First-principles data

| crystal | system | theory | remark | result |
|---|---|---|---|---|
| amorphous In-Ga-Zn-O (In:Ga:Zn = 1:1:2) | O atom (bonded to 3 Zn at 1.90 to 1.94 Å), defect-free, quenched sample 2 | r²SCAN with semicore states | such values missed their lab check; a learned potential made the glass | C_Q (e²qQ/h) of ¹⁷O 3.84 MHz |
| amorphous In-Ga-Zn oxide (In:Ga:Zn = 5:1:3) | O atom (bonded to 2 In and 1 Zn; 3.02 Å from the defect) at an O vacancy holding two H (charge 0; as two H on metals; the missing O was bonded to 3 In and 1 Zn; nearest metals In at 1.9 Å, In at 2.5 Å, In at 2.5 Å, Zn at 2.6 Å and In at 3.6 Å) | r²SCAN | such values missed their lab check; a learned potential made the glass | C_Q (e²qQ/h) of ¹⁷O 4.63 MHz; asymmetry parameter of the nuclear quadrupole interaction 0.36 |
| amorphous-phase InGaZnO4 | O atom (bonded to 2 In, 1 Ga and 1 Zn; 3.74 Å from the defect) at an O vacancy holding two H (charge +2; as one H on metal and a hydroxyl; the missing O was bonded to 3 In and 1 Zn; nearest metals Zn at 1.7 Å, In at 2.2 Å, In at 2.3 Å, In at 2.5 Å and Zn at 3.0 Å) | r²SCAN | such values missed their lab check; a learned potential made the glass | C_Q (e²qQ/h) of ¹⁷O 1.15 MHz; asymmetry parameter of the nuclear quadrupole interaction 0.65 |
| amorphous In-Ga-Zn-O (In:Ga:Zn = 1:2:1) | O atom (bonded to 1 In, 1 Ga and 2 Zn; 3.50 Å from the defect) at an O vacancy (charge +2; the missing O was bonded to 2 Ga and 1 Zn; nearest metals Zn at 2.2 Å, Ga at 2.3 Å, Ga at 2.6 Å, Zn at 3.3 Å and Zn at 3.5 Å) | LAK on r²SCAN geometries | such values missed their lab check; a learned potential made the glass; the sign means little, as η is near 1 | C_Q (e²qQ/h) of ¹⁷O -1.87 MHz |
| amorphous In-Ga-Zn-O (In:Ga:Zn = 4:1:1) | O atom (bonded to 3 In and 1 Ga; 3.19 Å from the defect) at an O vacancy (charge +2; the missing O was bonded to 2 In, 1 Ga and 1 Zn; nearest metals Ga at 2.3 Å, In at 2.3 Å, In at 2.5 Å, Zn at 2.7 Å and In at 3.6 Å) | HSE06 on r²SCAN geometries | such values missed their lab check; a learned potential made the glass; includes a lasting rearrangement of the glass | C_Q (e²qQ/h) of ¹⁷O 3.97 MHz |
| amorphous In-Ga-Zn oxide (In:Ga:Zn = 2:1:3) | O atom (bonded to 1 In and 3 Zn; 3.20 Å from the defect) at an O vacancy (charge 0; the missing O was bonded to 1 In and 2 Zn; nearest metals In at 1.2 Å, Zn at 2.3 Å, Zn at 2.4 Å, In at 3.0 Å and Zn at 3.1 Å) | HSE06 on r²SCAN geometries | such values missed their lab check; a learned potential made the glass; includes a lasting rearrangement of the glass | C_Q (e²qQ/h) of ¹⁷O -1.53 MHz |
| amorphous In-Ga-Zn oxide (In:Ga:Zn = 2:1:2) | O atom (bonded to 2 In and 1 Zn; 2.90 Å from the defect) at an O vacancy holding two H (charge 0; as two H on metals; the missing O was bonded to 3 In and 1 Ga; nearest metals Ga at 1.9 Å, In at 2.3 Å, In at 2.6 Å, In at 2.6 Å and Ga at 3.3 Å) | LAK on r²SCAN geometries | such values missed their lab check; a learned potential made the glass | C_Q (e²qQ/h) of ¹⁷O 3.58 MHz |
| non-crystalline In-Ga oxide of metal composition In:Ga = 1:1 | O atom (bonded to 2 In and 1 Ga; 3.18 Å from the defect) at interstitial H (charge -1; as a hydroxyl; nearest metals In at 2.4 Å, Ga at 2.5 Å, In at 2.5 Å, In at 2.7 Å and Ga at 3.0 Å) | LAK on r²SCAN geometries | such values missed their lab check; a learned potential made the glass; metals trap two of the electrons, and in HSE06 such forms are almost never as stable as charge +1; includes a lasting rearrangement of the glass | C_Q (e²qQ/h) of ¹⁷O 4.82 MHz |
| amorphous In-Ga-Zn oxide (In:Ga:Zn = 2:2:1) | O atom (bonded to 2 Ga and 1 Zn; 2.99 Å from the defect) at interstitial H (charge -1; as a hydroxyl; nearest metals Ga at 2.6 Å, In at 2.6 Å, Ga at 2.6 Å, In at 2.7 Å and Ga at 3.1 Å) | LAK on r²SCAN geometries | such values missed their lab check; a learned potential made the glass; it may ionize in a larger cell; metals trap two of the electrons, and in HSE06 such forms are almost never as stable as charge +1 | C_Q (e²qQ/h) of ¹⁷O 5.50 MHz |
| amorphous In-Ga-Zn oxide (In:Ga:Zn = 4:2:3) | O atom (bonded to 4 In; 3.95 Å from the defect) at interstitial H (charge +1; as a hydroxyl; nearest metals Zn at 2.4 Å, Zn at 2.5 Å, Ga at 2.6 Å, In at 2.7 Å and In at 2.8 Å) | r²SCAN | such values missed their lab check; a learned potential made the glass | C_Q (e²qQ/h) of ¹⁷O -2.34 MHz; asymmetry parameter of the nuclear quadrupole interaction 0.52 |
| amorphous In2O3 | O atom (bonded to 4 In at 2.08 to 2.29 Å), defect-free, quenched sample 4 | LAK on r²SCAN geometries | such values missed their lab check; a learned potential made the glass | C_Q (e²qQ/h) of ¹⁷O -2.63 MHz |
| amorphous-phase Ga2O3 | O atom (bonded to 3 Ga at 1.85 to 1.98 Å) (the lower in coupling of 2 such), defect-free, quenched sample 3 | HSE06 on r²SCAN geometries | such values missed their lab check; a learned potential made the glass | C_Q (e²qQ/h) of ¹⁷O -3.61 MHz |